Ag₂GeHgS₃Te (Cm, monoclinic) was studied in r2SCAN, where its phonon-induced slope of E_g(T) at 300 K without thermal expansion equals -0.07 meV/K, its band gap ZPR at fixed lattice parameters equals -52 meV and its vibrational correction to the static bandgap at 300 K without lattice expansion equals -53 meV.

Within r2SCAN, Mg₃O₄Zn (P4/mmm, tetragonal) is found to have a temperature derivative of the energy gap at 300 K of -0.62 meV/K, a ΔE_g(ZPR) of -500 meV, a band gap renormalization at 300 K of -582 meV, a ΔE_g (0 K → 300 K) of -82 meV and an average electronic dielectric constant of 3.40.

wollastonite (calcium metasilicate) (P1̄, triclinic) was studied in r2SCAN, where its implicit (volume expansion) part of the temperature derivative of the energy gap at 300 K equals -0.06 meV/K, its implicit (lattice dilation) part of the zero-point bandgap correction equals -30 meV and its thermal expansion (TE) correction to the static-lattice bandgap at 300 K equals -39 meV.

palladium thiophosphate (P3̄m1, trigonal) was studied in r2SCAN, where its phonon-induced slope of E_g(T) at 300 K without thermal expansion equals -0.38 meV/K, its band gap ZPR at fixed lattice parameters equals -80 meV and its vibrational correction to the static bandgap at 300 K without lattice expansion equals -157 meV.

orthorhombic magnesium germanium nitride (Pna2₁, orthorhombic) was studied in r2SCAN, where its temperature derivative of the energy gap at 300 K equals -0.57 meV/K, its ΔE_g(ZPR) equals -349 meV, its band gap renormalization at 300 K equals -436 meV, its ΔE_g (0 K → 300 K) equals -87 meV and its average electronic dielectric constant equals 4.60.

Within r2SCAN, Al₂GeMgN₄ (I4̄2m, tetragonal) is found to have a temperature derivative of the energy gap at 300 K of -0.60 meV/K, a ΔE_g(ZPR) of -430 meV, a band gap renormalization at 300 K of -517 meV, a ΔE_g (0 K → 300 K) of -87 meV and an average electronic dielectric constant of 4.50.

Al5P3Se3 (Pmm2) was studied in r2SCAN, where its implicit (volume expansion) part of the temperature derivative of the energy gap at 300 K equals 0.02 meV/K, its implicit (lattice dilation) part of the zero-point bandgap correction equals 8 meV and its thermal expansion (TE) correction to the static-lattice bandgap at 300 K equals 11 meV.

Within r2SCAN, Cu2ZnSiS4 (Pmn21) is found to have a phonon-induced slope of E_g(T) at 300 K without thermal expansion of -0.28 meV/K, a band gap ZPR at fixed lattice parameters of -90 meV and a vibrational correction to the static bandgap at 300 K without lattice expansion of -139 meV.

Within r2SCAN, paracostibite cobalt antimony sulfide is found to have a temperature derivative of the energy gap at 300 K of -0.23 meV/K, a ΔE_g(ZPR) of -42 meV, a band gap renormalization at 300 K of -87 meV, a ΔE_g (0 K → 300 K) of -45 meV and an average electronic dielectric constant of 21.90.

Within r2SCAN, In2AsP (I-42d) is found to have a phonon-induced slope of E_g(T) at 300 K without thermal expansion of -0.21 meV/K, a band gap ZPR at fixed lattice parameters of -32 meV and a vibrational correction to the static bandgap at 300 K without lattice expansion of -81 meV.

CdMg₃Te₄ (P4̄3m, cubic) was studied in r2SCAN, where its implicit (volume expansion) part of the temperature derivative of the energy gap at 300 K equals -0.02 meV/K, its implicit (lattice dilation) part of the zero-point bandgap correction equals -14 meV and its thermal expansion (TE) correction to the static-lattice bandgap at 300 K equals -12 meV.

Within r2SCAN, Hf₃O₈Sn (P2, monoclinic) is found to have a phonon-induced slope of E_g(T) at 300 K without thermal expansion of -0.72 meV/K, a band gap ZPR at fixed lattice parameters of -528 meV and a vibrational correction to the static bandgap at 300 K without lattice expansion of -648 meV.

Ag₂AlGaO₄ (P3̄m1, trigonal) was studied in r2SCAN, where its temperature derivative of the energy gap at 300 K equals -0.30 meV/K, its ΔE_g(ZPR) equals -242 meV, its band gap renormalization at 300 K equals -290 meV, its ΔE_g (0 K → 300 K) equals -48 meV and its average electronic dielectric constant equals 5.40.

AsIn₄P₃ (P4̄3m, cubic) was studied in r2SCAN, where its temperature derivative of the energy gap at 300 K equals -0.31 meV/K, its ΔE_g(ZPR) equals -61 meV, its band gap renormalization at 300 K equals -122 meV, its ΔE_g (0 K → 300 K) equals -61 meV and its average electronic dielectric constant equals 10.30.

Cu2MgSiSe4 (Pmn21) was studied in r2SCAN, where its phonon-induced slope of E_g(T) at 300 K without thermal expansion equals -0.23 meV/K, its band gap ZPR at fixed lattice parameters equals -58 meV and its vibrational correction to the static bandgap at 300 K without lattice expansion equals -102 meV.

Ba₅O₆Sr (C2/m, monoclinic) was studied in r2SCAN, where its implicit (volume expansion) part of the temperature derivative of the energy gap at 300 K equals 0.11 meV/K, its implicit (lattice dilation) part of the zero-point bandgap correction equals 16 meV and its thermal expansion (TE) correction to the static-lattice bandgap at 300 K equals 39 meV.

hafnium triselenide (P2₁/m, monoclinic) was studied in r2SCAN, where its phonon-induced slope of E_g(T) at 300 K without thermal expansion equals -0.30 meV/K, its band gap ZPR at fixed lattice parameters equals -74 meV and its vibrational correction to the static bandgap at 300 K without lattice expansion equals -128 meV.

HZO (Cmmm, orthorhombic) was studied in r2SCAN, where its implicit (volume expansion) part of the temperature derivative of the energy gap at 300 K equals -0.03 meV/K, its implicit (lattice dilation) part of the zero-point bandgap correction equals -18 meV and its thermal expansion (TE) correction to the static-lattice bandgap at 300 K equals -20 meV.

Within r2SCAN, yttrium carbodiimide (C2/m, monoclinic) is found to have a phonon-induced slope of E_g(T) at 300 K without thermal expansion of -0.59 meV/K, a band gap ZPR at fixed lattice parameters of -402 meV and a vibrational correction to the static bandgap at 300 K without lattice expansion of -497 meV.

Within r2SCAN, calcite-type scandium borate is found to have an implicit (volume expansion) part of the temperature derivative of the energy gap at 300 K of -0.09 meV/K, an implicit (lattice dilation) part of the zero-point bandgap correction of -43 meV and a thermal expansion (TE) correction to the static-lattice bandgap at 300 K of -56 meV.

Within r2SCAN, HgMg₃S₄ (Pmn2₁, orthorhombic) is found to have a temperature derivative of the energy gap at 300 K of -0.79 meV/K, a ΔE_g(ZPR) of -198 meV, a band gap renormalization at 300 K of -334 meV, a ΔE_g (0 K → 300 K) of -136 meV and an average electronic dielectric constant of 4.50.

Within r2SCAN, double perovskite strontium magnesium tungstate (I4/m, tetragonal) is found to have an implicit (volume expansion) part of the temperature derivative of the energy gap at 300 K of -0.07 meV/K, an implicit (lattice dilation) part of the zero-point bandgap correction of -14 meV and a thermal expansion (TE) correction to the static-lattice bandgap at 300 K of -29 meV.

Al₃InSb₄ (P4̄3m, cubic) was studied in r2SCAN, where its temperature derivative of the energy gap at 300 K equals -0.34 meV/K, its ΔE_g(ZPR) equals -39 meV, its band gap renormalization at 300 K equals -118 meV, its ΔE_g (0 K → 300 K) equals -79 meV and its average electronic dielectric constant equals 11.00.

Within r2SCAN, 2H-molybdenum diselenide is found to have a phonon-induced slope of E_g(T) at 300 K without thermal expansion of -0.21 meV/K, a band gap ZPR at fixed lattice parameters of -35 meV and a vibrational correction to the static bandgap at 300 K without lattice expansion of -76 meV.

Within r2SCAN, ZnIn2Se3S (P1) is found to have an implicit (volume expansion) part of the temperature derivative of the energy gap at 300 K of -0.03 meV/K, an implicit (lattice dilation) part of the zero-point bandgap correction of -2 meV and a thermal expansion (TE) correction to the static-lattice bandgap at 300 K of -8 meV.

Within r2SCAN, rock-salt scandium mononitride (Fm3̄m, cubic) is found to have a phonon-induced slope of E_g(T) at 300 K without thermal expansion of 0.20 meV/K, a band gap ZPR at fixed lattice parameters of -31 meV and a vibrational correction to the static bandgap at 300 K without lattice expansion of 4 meV.

Hf₃Lu₄O₁₂ (P1̄, triclinic) was studied in r2SCAN, where its phonon-induced slope of E_g(T) at 300 K without thermal expansion equals -0.95 meV/K, its band gap ZPR at fixed lattice parameters equals -641 meV and its vibrational correction to the static bandgap at 300 K without lattice expansion equals -810 meV.

PRhSe (P2₁3, cubic) was studied in r2SCAN, where its implicit (volume expansion) part of the temperature derivative of the energy gap at 300 K equals -0.08 meV/K, its implicit (lattice dilation) part of the zero-point bandgap correction equals -17 meV and its thermal expansion (TE) correction to the static-lattice bandgap at 300 K equals -31 meV.

BiRuS (P2₁/c, monoclinic) was studied in r2SCAN, where its phonon-induced slope of E_g(T) at 300 K without thermal expansion equals -0.22 meV/K, its band gap ZPR at fixed lattice parameters equals -45 meV and its vibrational correction to the static bandgap at 300 K without lattice expansion equals -85 meV.

monoclinic zinc diphosphide was studied in r2SCAN, where its phonon-induced slope of E_g(T) at 300 K without thermal expansion equals -0.27 meV/K, its band gap ZPR at fixed lattice parameters equals -63 meV and its vibrational correction to the static bandgap at 300 K without lattice expansion equals -113 meV.

Within r2SCAN, Pb₇SnTe₈ (Fm3̄m, cubic) is found to have a temperature derivative of the energy gap at 300 K of 0.17 meV/K, a ΔE_g(ZPR) of -13 meV, a band gap renormalization at 300 K of 34 meV, a ΔE_g (0 K → 300 K) of 47 meV and an average electronic dielectric constant of 25.50.

Within r2SCAN, MgSe₈Zn₇ (F4̄3m, cubic) is found to have a phonon-induced slope of E_g(T) at 300 K without thermal expansion of -0.34 meV/K, a band gap ZPR at fixed lattice parameters of -70 meV and a vibrational correction to the static bandgap at 300 K without lattice expansion of -146 meV.